bare W(110), reaction MoCl5 → MoCl4* + Cl* at a full inhibitor layer of aniline (bound by aniline → C6H6N* + ½ H2; 2.7 per nm²), 1.48 nm² cell by optB88-vdW//r2SCAN+rVV10 (remark: not checked against measurements; its electronic state is in doubt; other bonds change too; the inhibitors move aside, over an unknown barrier) => reaction energy before product desorption, relative to the separated reactants -3.71 eV
clean (111) facet of Cu, reaction [C5H9O2]* + HfCl4 → Cl* + [C5H9O2]HfCl3* at a full inhibitor layer of pivalic acid (bound by tBuCOOH → C5H9O2* + ½ H2; 3.4 per nm²), A = 1.48 nm², P = 10 Pa by transition-state theory on r2SCAN+rVV10 (remark: not checked against measurements; a chelated product may be lower; a product has no bond to the surface, and might desorb; from a constrained structure, not a true saddle; the top may be a constrained point on the way into the layer; with estimated vibrations) => log10(k_rev/s⁻¹) at 250 °C 3.0
clean TiN(100), reaction [C8H17O3P]H* + MoCl5 → [C8H17O3P]MoCl4* + HCl at a full inhibitor layer of octylphosphonic acid (bound by OctPO3H2 → PC8H18O3* + ½ H2; 5.0 per nm²), in-plane cell area 1.78 nm² by r2SCAN+rVV10 (remark: not checked against measurements) => reaction energy before product desorption, relative to the separated reactants -1.58 eV, ΔE_r for non-interacting reactants going to non-interacting products -0.94 eV
amorphous Al₂O₃ surface with 7.2 F atoms per nm², bis(ethylcyclopentadienyl)ruthenium adsorbed, in-plane cell area 1.11 nm² by transition-state theory on ωB97M-V//r2SCAN+rVV10 (remark: not checked against measurements; one patch of a glass that a learned potential made; the slab has a lower form) => Arrhenius activation energy for molecular desorption (250 °C) 1.20 eV, 150 °C rate constant for desorption as the intact molecule, as log10(k/s⁻¹) 3.4, 250 °C rate constant for desorption as the intact molecule, as log10(k/s⁻¹) 6.1, 350 °C rate constant for desorption as the intact molecule, as log10(k/s⁻¹) 8.0, 450 °C rate constant for desorption as the intact molecule, as log10(k/s⁻¹) 9.3
a-HfO₂ slab with 6.7 surface OH per nm², reaction O-[C4H12NSi]* + Hf(NO3)4 → O-Hf(NO3)3* + [C4H12NSi]NO3 at a full inhibitor layer of bis(dimethylamino)dimethylsilane (bound by SiMe2(NMe2)2 + H* → SiC4H12N* + C2H7N; 1.7 per nm²), in-plane cell area 1.19 nm² by HSE06-D3(BJ)//r2SCAN+rVV10 (remark: not checked against measurements; an unconfirmed saddle; one patch of a glass that a learned potential made) => ΔE_TS (vs. separated reactants) 1.52 eV, energy barrier with respect to the adsorbed state 2.18 eV
clean (0001) facet of Ru, reaction C8H20NSi* → CH2* + C7H18NSi* at a full inhibitor layer of butyl(dimethylamino)dimethylsilane (bound by SiMe2(nBu)(NMe2) → SiC8H20N* + ½ H2; 1.9 per nm²), in-plane cell area 1.57 nm² by transition-state theory on optB88-vdW//r2SCAN+rVV10 (remark: r2SCAN+rVV10 missed its lab check on layers' densities and losses; faster ways of decomposing weren't searched; the product can fall back, so it assumes a further step that takes 1 s; the products may lie far above their lowest places; with estimated vibrations) => log10 of net reaction events per site per second at 150 °C, disregarding competing reactions 2.5, log10 of net reaction events per site per second at 250 °C, disregarding competing reactions 1.9, log10 of net reaction events per site per second at 350 °C, disregarding competing reactions 1.4, log10 of net reaction events per site per second at 450 °C, disregarding competing reactions 1.1
a-SiO₂ slab with 4.1 surface OH per nm², bis(cyclopentadienyl)nickel adsorbed, in-plane cell area 1.45 nm² by transition-state theory on rev-vdW-DF2//r2SCAN+rVV10 (remark: not checked against measurements; one patch of a glass that a learned potential made; the slab has a lower form) => Arrhenius activation energy for molecular desorption (250 °C) 0.65 eV, 150 °C rate constant for desorption as the intact molecule, as log10(k/s⁻¹) 8.5, 250 °C rate constant for desorption as the intact molecule, as log10(k/s⁻¹) 10.0, 350 °C rate constant for desorption as the intact molecule, as log10(k/s⁻¹) 11.0, 450 °C rate constant for desorption as the intact molecule, as log10(k/s⁻¹) 11.7
H-passivated Ge(100)-2×1 with each dimer atom bonded to one H, reaction AsH3 → AsH2* + H*, in-plane cell area 1.28 nm² by optB88-vdW//r2SCAN+rVV10 (remark: not checked against measurements) => reaction energy before product desorption, relative to the separated reactants 0.31 eV
clean TiC(100), bis(ethylcyclopentadienyl)ruthenium adsorbed, A = 1.21 nm², P = 10 Pa by transition-state theory on rev-vdW-DF2//r2SCAN+rVV10 (remark: not checked against measurements) => log10 θ_eq of the intact molecule at 250 °C, neglecting reactions -6.3
native cobalt oxide, modelled as wurtzite CoO(0001) with 5.7 bridging OH/nm², reaction O-[C6H11]* + Ru(EtCp)2 → O-Ru(EtCp)* + [C6H11]EtCp* (Ru(EtCp)2 = bis(ethylcyclopentadienyl)ruthenium) at a full inhibitor layer of 3-hexyne (bound by hexyne + H* → C6H11*; 2.8 per nm²), less one molecule per cell,, in-plane cell area 1.40 nm² by rev-vdW-DF2//r2SCAN+rVV10 (remark: not checked against measurements; this method nearly closes the oxide's gap) => reaction energy before product desorption, relative to the separated reactants 1.15 eV